Simulation summary

| compound | theory | remark | unrelaxed work of separation [J/m²] | spacing [Å] | work function of the contact [eV] | change of vacuum level on adding the sheet [eV] |
|---|---|---|---|---|---|---|
| BiOI monolayer/W(110) | r²SCAN+rVV10 | - | 0.825 | 2.65 | 5.00 | -0.803 |
| Bi2Te3 monolayer/TaN(110) | r²SCAN+rVV10 | the sheet didn't stay whole | 2.69 | 2.45 | 4.35 | 0.267 |
| monolayer TiS3 on Co(0001) | r²SCAN+rVV10 | the sheet didn't stay whole | 2.41 | 1.97 | 5.06 | -0.0827 |
| MoSi2N4 monolayer/Bi(0001) | r²SCAN+rVV10 | - | 0.249 | 3.55 | 3.91 | -0.218 |